Simulation summary

Crystal  Symmetry  Functional  Calculated band gap Eg [eV]
rhombohedral Mo3N2  R-3c  HSE03  0.0